Computed values

## Pb₂CdS₂Se (space group #164), at 3 GPa
r2SCAN meta-GGA results
ΔV/V: -4.260 %

## CoSi₂ (space group #140), at 4.5 GPa
r2SCAN meta-GGA results
cell parameter a: 5.396 Å
cell parameter along the c axis: 4.766 Å
ρ: 5.509 g/cm3
nearest-neighbor distance averaged over all atoms: 2.355 Å
minimum distance from Si to its nearest neighbors: 2.355 Å
largest Si–ligand distance in the first coordination shell: 2.419 Å
observed: CoSi2 (CaF2 type, Fm-3m) at ambient pressure: density 4.92 g/cm³

## Li₂RuIn (space group #216)
SevenNet-l3i5 (machine-learned potential) results
lowest zone-centre optic mode frequency (negative when imaginary): 151.2 1/cm

## TiTaSi₂ (space group #26)
PET-OMat-S (machine-learned potential) results
lowest zone-centre optic mode frequency (negative when imaginary): 115.5 1/cm

## Fr₂RbH₃ (space group #139)
PET-MAD-S 1.6 (machine-learned potential) results
bulk modulus K: 13 GPa

## RbTlSn₂Cl₆ (space group #146)
PET-OMAD-S (machine-learned potential) results
formation energy: -1.2 eV per atom

## chalcopyrite CuBS₂, +1.5% biaxial strain in the (100) plane
DFT (PBEsol) results
low-frequency dielectric constant: 10

## Ga4TeS3 (space group P3m1), -0.75% biaxial strain in the (0001) plane
r2SCAN+D3(BJ) results
E_strained − E_unstrained: 1.101 meV atom⁻¹
mean in-plane stress σ∥ (positive = tensile): -1.010 GPa

## ZrTiSi₂O₈ (space group #21)
GAM results
atomic volume: 11 Å³ per atom

## K2Sr2AsP (space group P-4m2)
PET-OMat-S (machine-learned potential) results
elastic stiffness coefficient c44: 9.02 GPa
Poisson's ratio νH in the Hill approximation: 0.293
vL (polycrystal): 3.856 km/s
polycrystalline transverse sound velocity: 2.085 km/s
elastic Debye temperature θD: 210.7 K

## Zr₃Sc₃Ru₂Pd₄ (space group #139)
DFT (PBEsol) results
bulk modulus K: 151 GPa

## GaAl₂BSb₄ (space group #160)
DFT (PBEsol) results
average DOS within approximately ±0.2 eV of the Fermi level: 0.036 states/eV per atom
Hill shear modulus: 33.00 GPa
Young's modulus E in the Hill approximation: 83.47 GPa
elastic stiffness coefficient c11: 102.2 GPa
elastic stiffness coefficient c12: 34.98 GPa
elastic stiffness coefficient c13: 32.55 GPa

## GaTaO₄ (space group #65)
SevenNet-l3i5 (machine-learned potential) results
remark: without LO-TO splitting
maximum zone-center phonon frequency (no LO-TO splitting): 775 1/cm

## Cu₂ZnHfS₄ (space group #121)
HSE06 hybrid DFT results
atomic volume: 20 Å³ per atom

## PbSi3C3Sn (space group Pm), on the lattice of GeSi3C3Sn
PET-OMAD-S (machine-learned potential) results
lowest zone-centre optic mode frequency (negative when imaginary): 82.00 1/cm

## PdPt₅Sn₂ (space group #139)
SevenNet-0 (machine-learned potential) results
formation energy: -0.4 eV per atom

## AgSeO3 (space group P21/m), +4.5% biaxial strain in the (001) plane
DFT (PBEsol) results
computed direct band gap: 0.455 eV

## TiRuPdGa (space group #119), on the lattice of ZrRuPdGa
r2SCAN meta-GGA results
e-ph resistivity at 300 K (I ∥ ab): 192.2 μΩ·cm
ρc (phonon-limited, 300 K): 11.89 μΩ·cm
electron-phonon coupling constant λ: 0.374
electron mean free path λ (300 K): 5.801 nm

## C11b Cr₂Al (space group #139), -0.8% biaxial strain in the (110) plane
MACE-MPA-0 (machine-learned potential) results
lowest zone-centre optic mode frequency (negative when imaginary): 174.5 1/cm

## Zr₂Ta₂SiGe (space group #74)
r2SCAN+rVV10 results
computed energy gap: 0.0 eV

## SnGeSi₆ (space group #8)
HSE06 hybrid DFT results
atomic volume: 22 Å³ per atom

## Y3Ru2Au (space group P4/mmm)
HSE06 hybrid DFT results
remark: doubtful: it includes the strain energy of another functional's geometry
formation energy: -0.6 eV per atom

## BaMgGa₃ (space group #119)
r2SCAN meta-GGA results
formation energy: -0.5 eV per atom

## MgCdZn2S4 (space group P-42m)
r2SCAN meta-GGA results
ρ: 3.786 g/cm3
nearest-neighbor distance averaged over all atoms: 2.386 Å
cell parameter a: 5.549 Å
cell parameter along the c axis: 5.636 Å
mean distance d_avg of the 4 nearest atoms from the S site: 2.418 Å

## Rb₂NaLiBr₄ (space group #99)
WC results
atomic volume: 34 Å³ per atom

## Cr₅Pb (space group #65)
DFT (PBEsol) results
remark: doubtful
ρ: 9.616 g/cm3
nearest-neighbor distance averaged over all atoms: 2.458 Å
cell parameter a: 4.275 Å
b: 12.48 Å
cell parameter along the c axis: 3.023 Å
mean distance between the Cr site and its first-shell neighbors: 2.678 Å

## Ni₃Sb (space group #221)
r2SCAN meta-GGA results
formation energy: -0.1 eV per atom
observed: Ni3Sb (δ, Pmmn): formation enthalpy -75.3 kJ/mol

## BaAg₂GaGe (space group #107)
MACE-MPA-0 (machine-learned potential) results
bulk modulus K: 51 GPa

## InPOTeSe₂ (space group #1)
DFT-LDA results
directionally averaged hole effective mass (harmonic mean): 1.025 m₀

## Zn₃STe₂ (space group #44)
DFT-LDA results
me*: 0.10 m₀

## TaCoCu₄ (space group #216)
HSE06 hybrid DFT results
remark: doubtful: a missing or small moment may come from starting with too little spin, or none; without LO-TO splitting
maximum zone-center phonon frequency (no LO-TO splitting): 406 1/cm

## MoTlOCl4 (space group C2), +0.75% biaxial strain in the (100) plane
r2SCAN+rVV10 results
cell parameter a: 11.74 Å
b: 4.072 Å
cell parameter along the c axis: 7.387 Å
ρ: 4.587 g/cm3
nearest-neighbor distance averaged over all atoms: 2.288 Å
minimum distance from O to its nearest neighbors: 1.686 Å